{"formula": "Mn4Ni5 intermetallic", "sg": "I4/mmm", "case": "-3% biaxial strain in the (001) plane", "xc": "PBEsol+DMFT", "remark": "not the ground state", "largest paramagnetic-state d-shell local moment at long times [μB]": 3.141, "largest equal-time local magnetic moment of any d shell [μB]": 3.397}
{"formula": "Cd2Zn3SeSTe3", "sg": "Cm", "case": "Cm order with 56% unlike pairs", "xc": "r²SCAN", "ρ_calc [g/cm³]": 5.431, "average nearest-neighbor distance [Å]": 2.564, "a [Å]": 35.25, "b-axis length [Å]": 4.288, "cell length c [Å]": 7.420, "cell angle beta (conventional cell) [degrees]": 94.08}
{"formula": "GaPbBi2 intermetallic", "sg": "Fm-3m", "case": "on the lattice of GaSnBi2", "xc": "HSE06", "remark": "doubtful", "density of states within about 0.2 eV of the Fermi energy [states/eV per atom]": 0.548, "Fermi velocity averaged over the Fermi surface [10⁵ m/s]": 11.21}
{"formula": "ε-tantalum nitride", "sg": "P-62m", "case": "+2% uniaxial strain along [1-100]", "xc": "PBEsol", "strain energy [meV per atom]": 6.021, "axial stress under uniaxial loading (tensile positive) [GPa]": 8.651}
{"formula": "Bi2Ga3P", "sg": "P4/mmm", "xc": "PET-MAD-S 1.6 (machine-learned potential)", "E_form [eV atom⁻¹]": 0.27}
{"formula": "Fe3Sn intermetallic", "sg": "P63/mmc", "xc": "PBEsol+DMFT", "largest paramagnetic-state d-shell local moment at long times [μB]": 1.646, "largest equal-time local magnetic moment of any d shell [μB]": 2.249, "quasiparticle mass enhancement": 4.325}
{"formula": "platinum nickel germanide Pt5NiGe3", "sg": "Amm2", "xc": "PBEsol+DMFT", "largest paramagnetic-state d-shell local moment at long times [μB]": 0.046, "largest equal-time local magnetic moment of any d shell [μB]": 0.964, "quasiparticle mass enhancement": 1.085}
{"formula": "CCl2F3I", "sg": "Cmce", "case": "-2.4% uniaxial strain along [001]", "xc": "SOGGA11-X", "calculated electronic band gap [eV]": 5.44}